DFT results

Cd2Zn2Se3Te (R3m) | r²SCAN+rVV10 | average volume per atom 26.8 Å3/atom
LiCuC2 (P4/mmm, #123) | r2SCAN | average volume per atom 13.7 Å3/atom
YAuS2 (R-3m, #166) | MACE-MPA-0 (machine-learned potential) | average volume per atom 27.0 Å3/atom
Ta4GaAlC2 (P-6m2, #187) | PBEsol | average volume per atom 14.0 Å3/atom
CrFe4Pt (F-43m, #216) | r²SCAN+rVV10 | average volume per atom 13.1 Å3/atom
ordered Hg0.75Zn0.25Te (Amm2, #38), at 1 GPa | r²SCAN+D4 | average volume per atom 32.5 Å3/atom
WSTe (R3m), -1% biaxial strain in the (0001) plane | r²SCAN+rVV10 | average volume per atom 21.4 Å3/atom
Ag2ZnSe4 (I41/a) | PBEsol | average volume per atom 20.9 Å3/atom